Computed values

crystal & case & theory & substitution energy [eV] \\
\hline
MgSiO3 ilmenite & Li dopant on a Mg site (Li_Mg), 1 out of 8 & MACE-MPA-0 (machine-learned potential) & 1.49 \\